Calculated properties

Be$_{2}$Si$_{2}$C$_{3}$ (P4$_{2}$/nmc, #137) was studied in r2SCAN, where its net magnetic moment equals 0.0 μB per atom.

Within r²SCAN+rVV10, KLuPt$_{2}$ (R-3m, #166) is found to have a net magnetic moment of 0.0 μB per atom.

K$_{6}$O (P6$_{3}$/m, #176) was studied in r2SCAN, where its net magnetic moment equals 0.0 μB per atom.

Au5Sn (R32) was studied in r2SCAN, where its net magnetic moment equals 0.0 μB per atom.

Within r2SCAN, Ba$_{4}$Ca$_{2}$NdAgHf$_{8}$O$_{24}$ (Pmm2, #25) (remark: 4f moments left out) is found to have a net magnetic moment of 0.0 μB per atom.

Ag$_{7}$Co$_{7}$Au$_{6}$Rh$_{6}$O$_{26}$ (R-3, #148) was studied in r²SCAN+U, where its net magnetic moment equals 0.0 μB per atom.

TiV2O7 (C2/c) was studied in r²SCAN+U, where its net magnetic moment equals 0.0 μB per atom.

Within r²SCAN+rVV10, As$_{2}$S$_{3}$ (P2$_{1}$, #4) is found to have a net magnetic moment of 0.0 μB per atom.

Cu$_{3}$Ga$_{2}$VO$_{6}$ (P6$_{3}$/mcm, #193) was studied in r²SCAN+U, where its net magnetic moment equals 0.0 μB per atom.

Within r²SCAN+rVV10, KRhSe$_{2}$ (R-3m, #166) is found to have a net magnetic moment of 0.0 μB per atom.

Within r2SCAN, KBa$_{3}$Ce$_{3}$PaAs$_{8}$ (R-3m, #166) is found to have a net magnetic moment of 0.0 μB per atom.

Within r²SCANh, BaLa$_{2}$ZnTe$_{5}$ (I4/mcm, #140) is found to have a net magnetic moment of 0.0 μB per atom.

ScAsSe3 (Pnma) was studied in r²SCAN+rVV10, where its net magnetic moment equals 0.0 μB per atom.

KC$_{4}$ (Immm, #71) was studied in r²SCAN+rVV10, where its net magnetic moment equals 0.0 μB per atom.

Within r²SCAN+rVV10, LaBiOSe2 (P4/nmm) is found to have a net magnetic moment of 0.0 μB per atom.

Li$_{2}$Ni$_{3}$Co$_{3}$TiO$_{9}$ (P31m, #157) was studied in r2SCAN, where its net magnetic moment equals 0.2 μB per atom.

BSe (P6$_{3}$/mmc, #194) was studied in HSE06+D3, where its net magnetic moment equals 0.0 μB per atom.

Within r2SCAN, CaSc$_{3}$O$_{4}$ (R-3m, #166) is found to have a net magnetic moment of 0.0 μB per atom.

Y$_{4}$ON$_{3}$ (Pm-3m, #221) was studied in r2SCAN, where its net magnetic moment equals 0.0 μB per atom.

Li$_{2}$BC (P-6m2, #187) was studied in r2SCAN, where its net magnetic moment equals 0.0 μB per atom.

Sc$_{3}$Ru$_{4}$Sn (P4/mmm, #123) was studied in r2SCAN, where its net magnetic moment equals 0.0 μB per atom.

MgSb$_{2}$ (P2$_{1}$/c, #14) was studied in r²SCAN+rVV10, where its net magnetic moment equals 0.0 μB per atom.

GdYH2O2 (I-42d) was studied in r2SCAN, where its net magnetic moment equals 0.0 μB per atom.

MgCuSn (F-43m) was studied in PBEsol, where its net magnetic moment equals 0.0 μB per atom.